DFT results

Crystal & Space group & System & Method & Remark & Result \\
\hline
osmium & #194 & Sb substitutional & DFT-r2SCAN & - & Sb Bader charge 0.70 e; local magnetic moment on Sb 0 μB; relaxation volume ΔV$_{rel}$ 5.2 Å³; minimum Sb-Os distance 2.74 angstrom \\
Sb atom dissolved interstitially in amorphous Si$_3$N$_4$ & - & charge -1, mean over cells' lowest sites & DFT-r2SCAN & a learned potential made the glass; the guest binds to a flaw of the glass in some cells & net Bader charge of Sb 0.61 e \\
niobium carbide & #225 & vacancy-assisted Sb migration, on Nb's site, paired with a vacancy of Nb & DFT-r2SCAN & - & net atomic charge of Sb from Bader analysis, lowest-energy state 1.78 e; m_Sb, lowest-energy state 0 μB; ΔV$_{rel}$ (ground state) 1.8 Å³; shortest Sb-C distance in the lowest-energy state 2.18 angstrom \\
trimolybdenum silicide & #223 & substitutional Sb impurity at the Mo site & DFT-r2SCAN & - & Sb Bader charge -0.07 e; local magnetic moment on Sb 0 μB; relaxation volume ΔV$_{rel}$ 7.4 Å³; minimum Sb-Mo distance 2.49 angstrom; minimum Sb-Si distance 2.82 angstrom \\
boron arsenide & #216 & Sb solute atom at an B lattice site, coherent TB on (111),, a rotation twin, charge 0 & r2SCAN (VASP) & - & Bader charge of Sb at the site nearest the fault plane 0.5 e; minimum Sb–As separation for the site nearest the fault plane 2.518 angstrom; Sb off-site displacement (site nearest the fault plane) 0.30 angstrom; Q$_{Bader}$(Sb), far from the fault 0.5 e; minimum Sb–As distance far from the fault plane 2.512 angstrom; off-center displacement of Sb far from the fault 0.22 angstrom \\
TiSi2 & Cmcm & Sb on Si's site, the lowest of the inequivalent sites & DFT-r2SCAN & - & Sb Bader charge -0.51 e; local magnetic moment on Sb 0 μB; relaxation volume ΔV$_{rel}$ 11.9 Å³; minimum Sb-Si distance 2.65 angstrom; minimum Sb-Ti distance 2.72 angstrom \\
boron phosphide & #216 & Sb solute atom at an B lattice site, coherent TB on (111),, a rotation twin, charge 0 & r2SCAN (VASP) & - & Bader charge of Sb at the site nearest the fault plane 0.7 e; minimum Sb–P separation for the site nearest the fault plane 2.387 angstrom; Sb off-site displacement (site nearest the fault plane) 0.07 angstrom; Q$_{Bader}$(Sb), far from the fault 0.7 e; minimum Sb–P distance far from the fault plane 2.395 angstrom; off-center displacement of Sb far from the fault 0.01 angstrom \\
an extra Sb atom in amorphous TiB2 & - & relaxed from the largest voids, mean over sites & DFT-r2SCAN & a learned potential made the glass & Q$_B$(Sb) at the TS of the lowest-E$_a$ hop -0.26 e; Sb Bader volume in the transition state for the lowest-barrier migration hop 21.3 Å³; Sb magnetic moment at the saddle point of the easiest hop 0 μB; nearest-neighbor distance of Sb at the saddle point of the lowest-barrier hop 2.22 angstrom \\
titanium silicon carbide & #194 & vacancy-assisted Sb migration, on Si's site, paired with a vacancy of Si & DFT-r2SCAN & - & net atomic charge of Sb from Bader analysis, lowest-energy state -1.04 e; m_Sb, lowest-energy state 0 μB; ΔV$_{rel}$ (ground state) 7.3 Å³; shortest Sb-Ti distance in the lowest-energy state 2.70 angstrom; shortest Sb-Si distance in the lowest-energy state 3.08 angstrom \\
zirconium nitride & #225 & diffusion of interstitial Sb & DFT-r2SCAN & - & net atomic charge of Sb from Bader analysis, lowest-energy state -1.40 e; m_Sb, lowest-energy state 0 μB; ΔV$_{rel}$ (ground state) 37.5 Å³; shortest Sb-Zr distance in the lowest-energy state 2.57 angstrom; shortest Sb-N distance in the lowest-energy state 3.24 angstrom \\
α-cristobalite SiO$_2$ (101) with silanol number α$_{OH}$ = 4.9 nm⁻² (single silanols) & - & Sb atom (in C3H9ClSbSiTe; bonded to Cl and Te, and to O of the surface) of the adsorbed product of the step O-SbCl2* + Te(SiMe3)2 → O-SbCl(Te(SiMe3))* + SiMe3Cl (earlier: SbCl3 binds at O-H and loses Cl as HCl), coverage 0.61 per nm² & r2SCAN on r2SCAN+rVV10 geometries & the product may have lower forms; less sure, as electrons probably drifted into a level that the hole pulls down & Bader atomic charge q(Sb) in the core-hole final state, hole charge counted 1.60 e; screening electrons gained by the adsorbate with the core hole (Bader count, which overstates charge transfer) 0.22 \\